Simulation summary

| formula | space group | method | result |
|---|---|---|---|
| HfFe$_4$Sn | No. 216 | r2SCAN meta-GGA | permittivity at 633 nm (ε1) -1.4; permittivity at 633 nm (ε2) 31 |
| MoPdP2 | P63/mmc | r2SCAN meta-GGA | volume 15.1 Å³/atom |
| Hf3Co2 | C2/m | r2SCAN meta-GGA | electrons per atom (filled shells, Hf 5d) 3.1; band centre from the Fermi level (filled shells, Hf 5d) -2.15 eV; electrons per atom (filled shells, Co 3d) 7.9; band centre from the Fermi level (filled shells, Co 3d) -2.08 eV |
| lepidocrocite (FeO$_2$H) | No. 63 | r2SCAN+U | mean spins with what they induce (Fe) 5 μB |
| BaEuAu$_2$As$_2$ | No. 164 | r2SCAN+rVV10 | site moments (Eu) 6.84 μB |
| Cs$_3$ThU$_3$Se$_8$ | No. 166 | r2SCAN+rVV10 | nearest neighbours (Th–Se) 2.93 Å; nearest neighbours (U–Se) 2.95 Å; nearest neighbours (Cs–Se) 3.61 Å |
| V$_2$WB$_6$ | No. 191 | r2SCAN meta-GGA | permittivity at 633 nm (ε1) -14; permittivity at 633 nm (ε2) 17 |
| La$_3$Ru$_2$Sn$_2$ | No. 71 | r2SCAN meta-GGA | reflectance (450 nm) 48 %; reflectance (550 nm) 44 %; reflectance (633 nm) 45 %; reflectance (650 nm) 46 % |
| SrPtGa$_3$ | No. 107 | r2SCAN meta-GGA | unscreened plasma energy of free electrons 5.69 eV; least unscreened plasma energy over polarisations 5.07 eV; lowest plasmon 13.30 eV; plasmonic quality −ε1/ε2 at 633 nm 0.90; sunlight absorbed by an opaque piece 32 %; daylight through a 10 nm film 29 % |
| CoRu$_3$As$_8$ | No. 10 | r2SCAN meta-GGA | mean Bader basin volume (Co) 11.1 Å³; mean Bader basin volume (Ru) 15.5 Å³; mean Bader basin volume (As) 17.5 Å³ |
| MgGa$_6$Sn | No. 123 | r2SCAN meta-GGA | electrons per atom (filled shells, Sn 5p) 2.2; band centre from the Fermi level (filled shells, Sn 5p) -4.00 eV |
| K$_2$SrCdP$_2$ | No. 26 | r2SCAN+rVV10 | mean electron effective mass 0.19 m_e |